First-principles data

Q: What does r2SCAN+U give for PbCu2O4 (P4/mnc)?
A: The average volume per atom is 14.1 Å³ per atom.

Q: What does DFT-r2SCAN give for Mg2W3N5 (P-6m2, No. 187)?
A: The G is 201 GPa and the tensile modulus is 491 GPa.

Task: estimate the DFT-r2SCAN result for a neutral O monovacancy in GaCr3O6 (I4_1/amd, No. 141).
Answer: vacancy formation energy of the most electronegative element 4.65 eV and change in net spin moment caused by a single vacancy 0.00 μ_B

Task: estimate the r2SCAN with independent particles and HSE06's gap, at 589 nm result for CaCdBe(SO4)F4 (I-4m2) (gap: HSE06, wavelength: 589, thickness: 500).
Answer: n at 589 nm (for ħω < direct E_g) 1.56 and birefringence at 589 nm (if below the direct band gap) 0.044

Q: What does DFT-r2SCAN give for ScNbO4 (scandium niobate) (I-4m2, No. 119)?
A: The magnetic moment per atom is 0.00 μ_B/atom.

Q: What does the study of a defect (r2SCAN+rVV10, against HSE06's band edges) give for interstitial H in Y2CBr2 (R-3m, No. 166)?
A: The ΔE_f of the defect at midgap under optimal growth conditions for its formation is -0.14 eV.

Task: estimate the r2SCAN+rVV10 result for RbAl6O2N5 (P-4m2, No. 115).
Answer: average volume per atom 11.4 Å³ per atom

Q: What does DFT-r2SCAN give for TlCaReO5 (Cmcm, No. 63)?
A: The theoretical density is 6.56 g/cm3, the energy relative to competing phases is -14 meV atom⁻¹ and the cohesion energy is 5.33 eV per atom.

Q: What does r2SCAN+rVV10 give for PbPtF6 (R-3)?
A: The bulk modulus B is 65 GPa.

Q: What does DFT-r2SCAN give for Li7Hf14N18 (C2/m, No. 12)?
A: The G is 135 GPa and the tensile modulus is 328 GPa.

Task: estimate the DFT-r2SCAN result for GaRh3O6 (10-14) (R-3, No. 148) (on: cation).
Answer: E_ads(H2O) on a metal or metalloid ion -1.46 eV, E_ads(NH3) on a metal or metalloid ion -1.97 eV and adsorption energy difference (H2O minus NH3) at a metal or metalloid cation site 0.52 eV

Task: estimate the DFT-HSE06 result for SrCuZnGaS4 (I-4).
Answer: calculated smallest direct band-gap energy E_g,dir 2.74 eV

Task: estimate the DFT-r2SCAN result for CuNi14CoTh16N32 (I4/m).
Answer: E_f -1.06 eV per atom

Task: estimate the r2SCANh result for RuBe8Ge7P16 (P-4, No. 81).
Answer: calculated electronic band gap 1.10 eV

Task: estimate the DFT-r2SCAN result for KSbS3 (P21).
Answer: average volume per atom 29.1 Å³ per atom

Q: What does DFT-r2SCAN give for BaAlSiO4F (P21/c)?
A: The E_f is -3.37 eV per atom.

Task: estimate the DFT-r2SCAN result for the (131) surface of Rb3GdMgHfO6 (C2).
Answer: E_surf 0.50 J m-2

Q: What does QSGW give for Ca3Cd2O5 (C2/m)?
A: The QSGW direct band gap is 5.67 eV.

Q: What does DFT-PBEsol give for Hf10Ta6C15 (Im-3m, No. 229)?
A: The bulk modulus B is 271 GPa.

Q: What does DFT-r2SCAN give for Cu4Au4Te (P4/nmm)?
A: The E_f is 0.00 eV per atom.

Q: What does DFT-r2SCAN give for HoPdSb (F-43m, No. 216)?
A: The E_f is -1.25 eV per atom.

Q: What does DFT-HSE06 give for TlHf9TaO21 (P-1)?
A: The calculated electronic band gap is 2.91 eV.

Q: What does r2SCAN+U give for BaPbSnF6 (P4/nmm, No. 129)?
A: The bulk modulus B is 34 GPa.

Q: What does DFT-r2SCAN give for MgMnO3 (110) (C2/m, No. 12)?
A: The E_surf is 1.65 J m-2.